GaNiFe2 (P4/mmm), neutral antisite iron on the gallium sublattice (Fe_Ga), 32-atom supercell, elemental reference states by MACE-MPA-0 (machine-learned potential) -> defect formation energy 0.7 eV
MoTiW2Te8 (P3m1), neutral missing tellurium atom (v_Te) (site 2 of 8), 36-atom supercell, elemental reference states by PET-OMat-S (machine-learned potential) (remark: doubtful: it includes the strain energy of another functional's geometry) -> defect formation energy 2.1 eV
Ga4Se3S (Pmn21), neutral missing selenium atom (v_Se) (site 2 of 3), 32-atom supercell, elemental reference states by rVV10 -> defect formation energy 2.6 eV
PtSeTe (P3m1), neutral antisite tellurium on the platinum sublattice (Te_Pt) (site 5 of 5), 45-atom supercell, elemental reference states by rVV10 -> defect formation energy 1.4 eV
Ti3TaAl4 (C2/m), neutral Ti-on-Al antisite (site 2 of 2), 32-atom cell, from the pure elements by HSE (remark: doubtful: it includes the strain energy of another functional's geometry) -> defect formation energy 1.1 eV
Bi3GaAg3S8 (R-3m), neutral missing bismuth atom (v_Bi), 30-atom supercell, elemental reference states by HSE (remark: doubtful: it includes the strain energy of another functional's geometry) -> defect formation energy 3.6 eV
Pt2CaGeSi (P4/nmm), neutral platinum self-interstitial (Pt_i), 30-atom supercell, elemental reference states by PET-MAD-S 1.6 (machine-learned potential) -> defect formation energy 0.9 eV
YAsTe (P4/nmm), neutral missing yttrium atom (v_Y), 48-atom supercell, elemental reference states by PET-OMat-S (machine-learned potential) (remark: doubtful: the cells may differ in a second way, such as a distortion that only some of them made, so their differences needn't come from the stated change) -> defect formation energy 5.0 eV
In3Ga5Se8 (P3m1), neutral Ga vacancy (site 3 of 5), 64-atom cell, from the pure elements by HSE06+D3(BJ) (remark: doubtful: it includes the strain energy of another functional's geometry) -> defect formation energy 2.9 eV
In2CuAgAu2 (P-4m2), neutral antisite gold on the silver sublattice (Au_Ag), 24-atom supercell, elemental reference states by GGA-PBEsol -> defect formation energy -0.2 eV
Zn4Cd2S5Se (Cm), neutral cadmium self-interstitial (Cd_i), 36-atom supercell, elemental reference states by PET-OMat-S+D3(BJ) (machine-learned potential) -> defect formation energy 3.0 eV
BiPtBaO6 (P312), neutral bismuth self-interstitial (Bi_i), 27-atom supercell, elemental reference states by r2SCAN+D3(BJ)-ATM -> defect formation energy -3.3 eV
SnSr2Sb2 (P4/mbm), neutral hydrogen interstitial defect (H_i), 30-atom supercell, elemental reference states by HSE (remark: doubtful: it includes the strain energy of another functional's geometry) -> defect formation energy 0.1 eV
Pt2Zn3Sn2 (P63/mmc), neutral Zn interstitial, 42-atom cell, from the pure elements by HSE (remark: doubtful: it includes the strain energy of another functional's geometry) -> defect formation energy 1.2 eV
Pd6S (P-31c), neutral antisite palladium on the sulfur sublattice (Pd_S), supercell of 42 atoms, under palladium-rich conditions by r2SCAN+SOC (remark: doubtful: it includes the strain energy of another functional's geometry) -> defect formation energy 3.0 eV
Y2Sc3In3N8 (Cmm2), neutral N vacancy (next to 3 In, 1 Sc and 2 Y), 32-atom cell, from the pure elements by HSE (remark: doubtful: it includes the strain energy of another functional's geometry) -> defect formation energy 2.3 eV
NaK2I3 (Immm), neutral missing potassium atom (v_K), 30-atom supercell, elemental reference states by r²SCAN -> defect formation energy 4.6 eV
Nb3Sr4O10 (I4/mmm), neutral missing strontium atom (v_Sr) (12-fold site), 34-atom supercell, elemental reference states by HSE (remark: doubtful: it includes the strain energy of another functional's geometry) -> defect formation energy 1.7 eV
Zn3MgSeTe3 (Cm), neutral antisite magnesium on the zinc sublattice (Mg_Zn) (next to 1 Se and 3 Te), 32-atom supercell, elemental reference states by r2SCAN+D3(BJ)-ATM+SOC (remark: doubtful: it includes the strain energy of another functional's geometry) -> defect formation energy -1.0 eV
α-Y2NCl3, neutral missing nitrogen atom (v_N), 24-atom supercell, elemental reference states by HSE (remark: doubtful: it includes the strain energy of another functional's geometry) -> defect formation energy 4.8 eV
Cd6SnO8 (Fm-3m), neutral Sn interstitial, 30-atom cell, from the pure elements by r²SCAN -> defect formation energy 2.1 eV
Sn2CaBaO6 (Pmn21), neutral missing oxygen atom (v_O) (site 1 of 4), 40-atom supercell, elemental reference states by GGA-PBEsol -> defect formation energy 4.0 eV
Zn2Cu5Au (Pbam), neutral missing copper atom (v_Cu) (site 2 of 3), 32-atom supercell, elemental reference states by GGA-PBEsol -> defect formation energy 0.9 eV
CoMgLi2F6 (R3), neutral missing lithium atom (v_Li) (3-fold site), 40-atom supercell, elemental reference states by r²SCAN (remark: doubtful) -> defect formation energy 4.2 eV
NiPdCoFe (P4mm), neutral missing nickel atom (v_Ni), 32-atom supercell, elemental reference states by PET-OMat-S (machine-learned potential) -> defect formation energy 1.7 eV
Sn2Ca6O (Fm-3m), neutral missing oxygen atom (v_O), 36-atom supercell, elemental reference states by r2SCAN+D3(BJ) -> defect formation energy 7.1 eV
SnSiGe2 (P-4m2), neutral missing tin atom (v_Sn), 32-atom supercell, elemental reference states by rev-vdW-DF2 (remark: doubtful: it includes the strain energy of another functional's geometry) -> defect formation energy 1.4 eV
AgIn2 (Fm-3m), neutral N interstitial, 24-atom cell, In-rich by MS-PBEl (remark: doubtful: it includes the strain energy of another functional's geometry) -> defect formation energy 2.9 eV
Zr5Al2Sn (Fmmm), neutral Zr vacancy (14-fold site), 32-atom cell, from the pure elements by HSE (remark: doubtful: it includes the strain energy of another functional's geometry) -> defect formation energy 2.5 eV
Ga2CuMg6 (P-62m), neutral missing magnesium atom (v_Mg) (13-fold site), 27-atom supercell, elemental reference states by vdW-DF2 (remark: doubtful: it includes the strain energy of another functional's geometry) -> defect formation energy 0.2 eV
CuRhMg2Ba4 (P-6m2), neutral missing copper atom (v_Cu), 32-atom supercell, elemental reference states by MACE-MPA-0 (machine-learned potential) -> defect formation energy 0.4 eV
B3P2As (Pmm2), neutral missing boron atom (v_B) (site 3 of 4), 24-atom supercell, elemental reference states by HSE (remark: doubtful: it includes the strain energy of another functional's geometry) -> defect formation energy 3.7 eV